Calculated properties

formula & system & method & Ti-Cl distance (bond that the reaction breaks) [Å] & Ti-Cl Mayer bond order (bond that the reaction breaks) & Al-C distance (bond that the reaction breaks) [Å] & Al-C Mayer bond order (bond that the reaction breaks) & Ti-C distance (bond that the reaction forms) [Å] & Ti-C Mayer bond order (bond that the reaction forms) \\
\hline
post-reaction complex of the ligand exchange Ti(CH₃)Cl₃ + Al(C₂H₅)₃ → Ti(C₂H₅)(CH₃)Cl₂ + Al(C₂H₅)₂Cl in the gas phase & singlet & ωB97X-D3(BJ) & 2.50 & 0.55 & 4.60 & 0.00 & 2.03 & 1.15 \\